DFT results

Compound & Space group & Functional & Result \\
\hline
trigonal chromium vanadium tungsten oxide CrVWO$_{6}$ & P$\bar{3}$1c & HSE & computed minimum direct band gap 2.11 eV; computed band gap in the presence of spin-orbit coupling 2.03 eV \\
KHgPuSe3 & Cmcm & r2SCAN+rVV10 & computed minimum direct band gap 0.70 eV; computed band gap in the presence of spin-orbit coupling 0.57 eV \\
hexagonal YScCSe & P$\bar{6}$m2 & HSE & computed minimum direct band gap 1.18 eV; computed band gap in the presence of spin-orbit coupling 0.23 eV; computed smallest same-k valence-to-conduction gap with SOC 1.17 eV \\
monoclinic Ba$_{2}$GeSe$_{2}$S$_{2}$ & P2$_{1}$/m & HSE & computed minimum direct band gap 2.73 eV; computed band gap in the presence of spin-orbit coupling 2.62 eV \\
monoclinic barium lanthanum aluminum oxide BaLaAlO$_{4}$ & P2$_{1}$/m & HSE & computed minimum direct band gap 5.52 eV; computed band gap in the presence of spin-orbit coupling 5.46 eV \\
monoclinic lanthanum cobalt fluoride LaCoF$_{5}$ & C2/c & HSE & computed minimum direct band gap 5.15 eV \\
triclinic Sr$_{7}$V$_{4}$Te$_{12}$O$_{41}$ & P$\bar{1}$ & r²SCAN & computed minimum direct band gap 3.01 eV; computed band gap in the presence of spin-orbit coupling 3.01 eV \\
cubic yttrium nickel cobalt oxide YNi$_{3}$Co$_{4}$O$_{12}$ & Im$\bar{3}$ & HSE & computed minimum direct band gap 2.37 eV \\